formula & theory & remark & nearest-neighbour N–Mo distance in charge state -1 [Å] & net Bader charge of N in the -1 charge state [e] \\
\hline
N on S's site beside a vacancy of S in the same plane in free-standing monolayer 2H-MoS2 & HSE & such sites, shapes and spins missed their lab check & 1.93 & -1.18 \\